Formula & Space group & System & Method & Remark & Result \\
\hline
TiW₃ & Immm & - & PBEsol & - & cell volume per atom 15.6 Å³ per atom \\
ScSb (scandium antimonide) & P6₃/mmc & started as NiAs type & MS1 & - & density of states within about 0.2 eV of the Fermi energy 0.189 states/eV per atom; mean magnitude of the group velocity on the Fermi surface 5.205 10⁵ m/s; ΔE relative to the B1 phase -2.62 meV atom⁻¹ \\
Ge₃Si & P2₁/m & +2% biaxial strain in the (001) plane, other dimensions held & CHGNet 0.3.0 (machine-learned potential) & - & energy relative to the unstrained structure 5.490 meV atom⁻¹; average in-plane stress (σ_xx + σ_yy)/2 (tensile > 0) 1.871 GPa \\
Pb₅ZnS₂Te₄ & Cm & - & PET-OMat-S (machine-learned potential) & without LO-TO splitting & highest Γ-point phonon frequency 246 1/cm \\
Ga₂Al₃N₄P & I4̄m2 & - & PET-OMAD-S (machine-learned potential) & without LO-TO splitting & highest Γ-point phonon frequency 726 1/cm \\
Rh2Ni3 & Immm & +0.75% biaxial strain in the (001) plane & PBEsol & - & distance from nickel to the furthest atom in its first coordination sphere 2.621 Å; out-of-plane strain ε_⊥ for the (001) orientation -0.670 % \\
Sr₂PbB₃P₃O₁₅ & C2 & +2% uniaxial strain along [100] & r²SCAN & - & lattice constant a 12.15 Å; lattice parameter b 6.837 Å; unit cell dimension c 6.832 Å; calculated density 4.374 g/cm³; average nearest-neighbour interatomic distance 1.617 Å; distance from boron to the closest atom in its first coordination shell 1.432 Å \\
SrAs2Se3S & P1 & P1 order with 41% unlike pairs & PBEsol & - & cell volume per atom 27.4 Å³ per atom \\
CrTi2HfN4 & R3m & at 2 GPa & PBEsol & - & density of states within about 0.2 eV of the Fermi energy 0.328 states/eV per atom; spin polarization P close to the Fermi level -21.88 %; highest spin moment of any atom 2.091 Bohr magnetons \\
PtMoO₄ & P2/c & - & optB88-vdW & doubtful: it includes the strain energy of another functional's geometry & formation energy from the elements -1.50 eV per atom \\
TiCoCuIr & F4̄3m & - & revTPSS & - & cell volume per atom 12.9 Å³ per atom \\
AgTi7 & Fm-3m & - & r²SCAN & - & formation energy from the elements 0.12 eV per atom \\